First-principles data

anatase TiO₂ co-doped with 1 Er on Ti and 1 F on O sites per 16 formula units, lowest-energy config. found, stress = 0, SG Pm, ideal anatase axes a ≤ b by PBEsol on r2SCAN+rVV10 geometries (remark: not checked against measurements) -> mean Born dynamical charge of oxygen in the a direction -3.06 e, ⟨Z*_bb⟩ of O -3.23 e, mean cc component of the Born effective charge tensor of O -2.81 e, mean Born dynamical charge of fluorine in the a direction -3.45 e, ⟨Z*_bb⟩ of F -0.86 e, mean cc component of the Born effective charge tensor of F -0.98 e
perovskite SrTiO₃ supercell of 8 formula units with 1 Ti replaced by In and another 1 by Nb, lowest-energy configuration found, zero stress, space group P1, pseudocubic axes with a ≤ b ≤ c by PBEsol on r2SCAN+rVV10 geometries (remark: not checked against measurements) -> mean Born dynamical charge of oxygen in the a direction -3.02 e, ⟨Z*_bb⟩ of O -2.89 e, mean cc component of the Born effective charge tensor of O -3.02 e
rutile TiO₂ supercell (16 formula units) with 1 In substituting for Ti and 1 Cl for O, minimum-energy configuration among those examined, no residual stress, sp. gr. Cm, rutile parent-cell axes (a ≤ b) by PBEsol on r2SCAN+rVV10 geometries (remark: not checked against measurements; the rutile cell can't hold a distortion that may lower it) -> mean Born dynamical charge of oxygen in the a direction -2.88 e, ⟨Z*_bb⟩ of O -2.85 e, mean cc component of the Born effective charge tensor of O -3.56 e, mean Born dynamical charge of chlorine in the a direction -1.18 e, ⟨Z*_bb⟩ of Cl -1.27 e, mean cc component of the Born effective charge tensor of Cl -1.50 e
anatase TiO₂ with 3 Ti replaced by B plus 1 B interstitial per 16 f.u., most stable of the configurations tested, unstressed, P1 space group, axes in the ideal anatase setting with a ≤ b by PBEsol on r2SCAN+rVV10 geometries (remark: not checked against measurements) -> mean Born dynamical charge of oxygen in the a direction -2.74 e, ⟨Z*_bb⟩ of O -2.52 e, mean cc component of the Born effective charge tensor of O -2.60 e
perovskite-type BaZrO₃ in which zinc replaces 1 of the zirconium atoms and lanthanum replaces 2 of the barium atoms in 8 formula units, lowest-energy configuration found, zero stress, space group P1, pseudocubic axes with a ≤ b ≤ c by PBEsol on r2SCAN+rVV10 geometries (remark: not checked against measurements) -> mean Born dynamical charge of oxygen in the a direction -2.83 e, ⟨Z*_bb⟩ of O -2.87 e, mean cc component of the Born effective charge tensor of O -2.86 e
a (110) superlattice of rock-salt MgO and ZnO, 3 and 1 cation planes in turn, stress-free, space group Pmmm, pseudocubic axes a ≤ b by PBEsol on r2SCAN+rVV10 geometries (remark: not checked against measurements) -> mean Born dynamical charge of oxygen in the a direction -2.06 e, ⟨Z*_bb⟩ of O -2.06 e, mean cc component of the Born effective charge tensor of O -2.07 e
perovskite BaZrO3 with 1 Al for Zr and 1 Ta for Zr in 8 formula units, lowest arrangement found, stress-free, space group Pm-3m, pseudocubic axes a ≤ b ≤ c by PBEsol on r2SCAN+rVV10 geometries (remark: not checked against measurements) -> mean Born dynamical charge of oxygen in the a direction -2.90 e, ⟨Z*_bb⟩ of O -2.90 e, mean cc component of the Born effective charge tensor of O -2.90 e